| formula | symmetry | functional | remark | electron band mass [mₑ] |
|---|---|---|---|---|
| GeSi2 | #8 | DFT (PBE) | doubtful | 0.25 |